DFT results

Formula; Space group; Case; Theory; max. long-lived d moment (PM state) [μ_B]; max. d-shell μ_inst [μ_B]
Fe6GaSi; P4/mmm; Li substituting for Ga, 1 in 4; PBEsol+DMFT; 2.302; 2.589